Simulation summary

## Mg4ZnO5 (R-3m)
HSE03 results
calculated max. energy gap near EF: 4.756 eV
calculated ε(lowest unoccupied) − ε(highest occupied): 4.756 eV